First-principles data

| compound | space group | functional | remark | mixing energy relative to Na₂Se and Na₂O in the Fm-3m structure [meV per atom] |
|---|---|---|---|---|
| Na₈SeO₃ | Pm-3m | LDA | doubtful: it includes the strain energy of another functional's geometry | 99.5 |